L12 Mg3Sn by PET-OMat-S (machine-learned potential) -> B0 43 GPa
SnSiC2 (P63mc), -2.4% biaxial strain in the (0001) plane, other dimensions held by PBE (remark: without LO-TO splitting) -> highest-frequency Γ mode without LO–TO splitting 892 cm-1
Bi3SbTe6, isolated sheet by r²SCAN+rVV10 -> ionisation energy 5.4 eV
NaTaO3 (#161) by MACE-MPA-0 (machine-learned potential) -> frequency of the lowest Γ-point optical mode (negative values denote imaginary frequencies) 69.24 cm-1
In4GaN2As3 (#160) by PBE -> formation enthalpy 0.1 eV atom⁻¹
In2Ga2SeTe3 (#42), pressurized to 6 GPa by PBE -> first-shell Ga bond distance (max.) 2.661 Å, change in cell volume -16.98 %
Pb2YNbO6 (#225) by PBEsol -> volume 14 A^3/atom
Sc3TaO7 (#20), +2% biaxial strain parallel to (001), zero out-of-plane strain by MACE-MPA-0 (machine-learned potential) -> elastic strain energy 9.156 meV per atom, ⟨σ∥⟩ (tension positive) 5.784 GPa